Q: What does r2SCAN+rVV10 on rev-vdW-DF2 geometries give for an ordered monolayer of the thiol C8H18S (R-SH → RS* + H*, R = octyl, H* on a surface anion) on unfunctionalized RuO2(110) (coverage 5.1 molecules nm⁻², 2 per surface cell) (remark: not checked against measurements; r2SCAN+rVV10's magnetism here may be an artefact; a packing that reacted further is lower, so the layer may not last; without spin, though the layer may be magnetic)?
A: The reaction energy per molecule (from the uncoated surface and the gas, negative if favourable) is -2.56 eV.